Calculations on O on N's site next to Si on B's site in BN in F-43m (charge +1, spin 1/2, about Cs symmetry, nucleus: B with 3 N at 1.51 to 1.56 Å, with the most spin) with DFT-HSE06 (remark: this charge is never the stable one) yield a quadrupole coupling eQVzz/h of ¹¹B of 1.27 MHz, a field-gradient asymmetry η of 0.44, a net spin on the atom (in its Voronoi cell) of 0.364 electrons, a net s spin on the atom (in its PAW sphere) of 0.026 electrons and a net p spin on the atom (in its PAW sphere) of 0.208 electrons.